Calculated properties

- bare Ir(111) slab, O atom (bonded to 3 Ir of the surface) of reacted O3 (split into O2 (on Ir) and O (on Ir)), adsorbate coverage of 0.98 per nm²: r2SCAN ΔSCF on r2SCAN+rVV10 geometries (remark: not checked against measurements; other products may be lower) core-level O 1s binding-energy shift (relative to O bonded to O in gaseous O3, after adding the adsorbate-free surface's work function) -6.05 eV, initial-state part of the O 1s shift (relative to O bonded to O in gaseous O3, after adding the adsorbate-free surface's work function) -0.74 eV, final-state (screening) part of the O 1s shift (relative to O bonded to O in gaseous O3, after adding the adsorbate-free surface's work function) -5.31 eV
- AlH2(CH3O) adsorbed on Al-terminated Al3Ta(110): detailed balance with unit sticking on r2SCAN+rVV10//rev-vdW-DF2 (remark: the same calculation in rev-vdW-DF2 missed its lab check on binding energies) log10 of the desorption rate constant in s⁻¹ (200 °C) -11.1, log10 of the desorption rate constant in s⁻¹ (300 °C) -6.1, log10 of the desorption rate constant in s⁻¹ (400 °C) -2.6
- Ir(CH₂CCH₂)/IrSi(011), Si-terminated, axes b < a < c: rev-vdW-DF2 (remark: this method missed its lab check) formation energy (against Ir(s), CH4(g) and H2(g)) 3.43 eV
- free-standing hexagonal BN monolayer with one N atom replaced by SH: dielectric-dependent range-separated hybrid r2SCAN (remark: the conduction band edge is a weakly bound state; such values missed their lab check) transition level below conduction band (+1/0) 6.94 eV, transition level below conduction band (0/-1) 0.45 eV
- Ni(PF₃)₄ on an otherwise clean Cu(111) surface, coverage 1.14 per nm², reacted: split into NiP3F9 (on Cu) and PF3 (on Cu), 1 Ni-P bond opened: rev-vdW-DF2 (remark: the same calculation in r2SCAN+rVV10 missed its lab check; other products may be lower) reactive adsorption energy from the gas (negative if exothermic) -1.29 eV
- SiO₂, PKA on the O sublattice, low-quartz structure, struck atom bound to 2 Si, 0 K box of 180 atoms, launched away from one neighbour ca. 3° off their bond line, 43° off a direct hit on a bonded atom and 109° off the c axis, Si lying 1.2 Å ahead at a lateral offset of 1.1 Å: r2SCAN molecular dynamics (remark: this method missed its lab check in oxides) threshold displacement energy (for any lasting damage) 18.0 eV, threshold displacement energy (for a Frenkel pair, not necessarily of the struck atom) 18.0 eV
- interstitial O at the asymmetric 52.2° grain boundary (3 -4 0)/(2 -11 10) (Σ75) in bcc Mo, site ranked 3 of 142 from the most stable by a learned potential, 0.67 solute atoms per nm²: DFT (PBEsol) (remark: not checked against measurements) segregation energy from its most stable site in bulk Mo (negative if bound) -2.70 eV
- amorphous gallium-zinc oxide (1:1 Ga:Zn), O atom (bonded to 3 Ga; 2.94 Å from the defect) at an O vacancy (charge 0; the missing O was bonded to 3 Ga; nearest metals Ga at 1.5 Å, Ga at 1.7 Å, Ga at 2.7 Å, Zn at 3.1 Å and Zn at 3.2 Å): DFT (r2SCAN) (remark: not checked against measurements; a learned potential made the glass; with the core hole its sign may differ) initial-state O 1s binding-energy shift (relative to its element's mean in the defect-free film) -0.19 eV, initial-state O 1s binding-energy shift (relative to the same atom without the defect) -0.31 eV